- trigonal Y2Pd12As7 (P-3, trigonal): r2SCAN meta-GGA enthalpy of formation -0.64 eV atom⁻¹
- cubic BaPtAs (P2_13, cubic): r2SCAN+rVV10 imaginary dielectric function ε2 (interband only) at 3 eV 11, imaginary dielectric function ε2 (interband only) at 5 eV 5.7